First-principles data

Q: What does PBE0-D3(BJ)//ωB97X-D3(BJ) give for the gas-phase conversion of SiH2ClCH3 to SiH3Cl via protonolysis by H2 with release of CH4 (remark: the same calculation in ωB97M-V missed its lab check on activation energies)?
A: The Δ‡H at 298 K (singlet PES, referenced to separated reactants) is 255.9 kJ mol⁻¹.

Q: What does CCSD(T)//ωB97X-D3(BJ) give for the gas-phase ligand exchange In(CH3)3 + SiF4 → In(CH3)2F + SiF3CH3 (remark: not checked against measurements; its basis overbinds saddles with such heavy atoms, so the barrier is probably too low)?
A: The Δ‡H at 298 K (singlet PES, referenced to separated reactants) is 64.4 kJ mol⁻¹.

Q: What does PW6B95-D3(BJ)//ωB97X-D3(BJ) give for the gas-phase conversion of Al(CH3)3 to Al(CH3CH2O)(CH3)2 via protonolysis by CH3CH2OH with release of CH4 (remark: the same calculation in ωB97M-V missed its lab check on activation energies)?
A: The Δ‡H at 298 K (singlet PES, referenced to separated reactants) is -22.5 kJ mol⁻¹.

Q: What does PBE0-D3(BJ)//ωB97X-D3(BJ) give for the gas-phase protolysis Ta(CH3O)(CH3)3Cl + CH3OH → Ta(CH3O)2(CH3)3 + HCl (remark: the same calculation in ωB97M-V missed its lab check on activation energies)?
A: The Δ‡H at 298 K (singlet PES, referenced to separated reactants) is 11.3 kJ mol⁻¹.

Task: estimate the r2SCAN-D4//ωB97X-D3(BJ) result for the gas-phase formation of SiHBrCl2 and BBr2Cl from SiHCl3 and BBr3 via ligand exchange (remark: not checked against measurements).
Answer: Δ‡H at 298 K (singlet PES, referenced to separated reactants) 118.9 kJ mol⁻¹

Task: estimate the ωB97M-V//ωB97X-D3(BJ) result for the gas-phase ligand exchange MoF5 + BCl3 → MoClF4 + BCl2F (remark: not checked against measurements).
Answer: doublet TS enthalpy relative to isolated reactants (T = 298 K) -19.1 kJ mol⁻¹

Q: What does PBE0-D3(BJ)//ωB97X-D3(BJ) give for the gas-phase conversion of NbCl5 to Nb(PH2)Cl4 via protonolysis by PH3 with release of HCl (remark: the same calculation in ωB97M-V missed its lab check on activation energies)?
A: The Δ‡H at 298 K (singlet PES, referenced to separated reactants) is 65.0 kJ mol⁻¹.

Q: What does PW6B95-D3(BJ)//ωB97X-D3(BJ) give for the insertion channel of the gas-phase SiHCl + SiF4 reaction leading to SiHClFSiF3 (remark: the same calculation in ωB97M-V missed its lab check on activation energies)?
A: The Δ‡H at 298 K (singlet PES, referenced to separated reactants) is 27.1 kJ mol⁻¹.

Q: What does r2SCAN-D4//ωB97X-D3(BJ) give for the gas-phase silylation MoH2Cp2 + SiHCl3 → MoH(SiCl3)Cp2 + H2 (remark: not checked against measurements; part of the path wasn't followed, so the barrier may be higher)?
A: The Δ‡H at 298 K (singlet PES, referenced to separated reactants) is 144.2 kJ mol⁻¹.

Q: What does PBE0-D3(BJ)//ωB97X-D3(BJ) give for the gas-phase conversion of B(CH3)3 to BBr(CH3)2 via protonolysis by HBr with release of CH4 (remark: the same calculation in ωB97M-V missed its lab check on activation energies)?
A: The Δ‡H at 298 K (singlet PES, referenced to separated reactants) is 48.8 kJ mol⁻¹.

Task: estimate the PW6B95-D3(BJ)//ωB97X-D3(BJ) result for the gas-phase reaction HfCpCl3 + Si(NH2)(OSiH3)3 → Hf(NHSi(OSiH3)3)CpCl2 + HCl (second reactant: a molecular model of an amino group on oxide; surface modeled: silicon oxynitride) (remark: not checked against measurements; the saddle lies below the separated products; another of the model's groups binds in the highest saddle, which may lie too low).
Answer: Δ‡H at 298 K (singlet PES, referenced to separated reactants) 18.5 kJ mol⁻¹

Task: estimate the CCSD(T)//ωB97X-D3(BJ) result for the gas-phase conversion of ZrCl4 to ZrBrCl3 via protonolysis by HBr with release of HCl (remark: the same calculation in ωB97M-V missed its lab check on activation energies; its basis overbinds saddles with such heavy atoms, so the barrier is probably too low).
Answer: Δ‡H at 298 K (singlet PES, referenced to separated reactants) 22.0 kJ mol⁻¹

Q: What does ωB97M-V//ωB97X-D3(BJ) give for the gas-phase addition MoOCl3 + N2H4 → Mo(NH2NH)(OH)Cl3 (remark: not checked against measurements)?
A: The doublet TS enthalpy relative to isolated reactants (T = 298 K) is 45.6 kJ mol⁻¹.

Task: estimate the PBE0-D3(BJ)//ωB97X-D3(BJ) (ωB97X-V for some structures) result for the reaction of WOF4 with SiHCl3 to form WO(SiCl3)F3 and HF in the gas phase (remark: not checked against measurements).
Answer: Δ‡H at 298 K (singlet PES, referenced to separated reactants) 190.2 kJ mol⁻¹

Task: estimate the ωB97M-V//ωB97X-D3(BJ) result for the gas-phase formation of PtH(CH3)(CO)2 and AlH2(CH3) from Pt(CH3)2(CO)2 and AlH3 via ligand exchange (remark: not checked against measurements; a lower saddle may exist).
Answer: Δ‡H at 298 K (singlet PES, referenced to separated reactants) -33.9 kJ mol⁻¹

Task: estimate the ωB97M-V//ωB97X-D3(BJ) result for the gas-phase silylation SiH3N(CH3)2 + Si2Cl6 → SiH3SiCl3 + SiCl3N(CH3)2 (remark: not checked against measurements).
Answer: Δ‡H at 298 K (singlet PES, referenced to separated reactants) 106.4 kJ mol⁻¹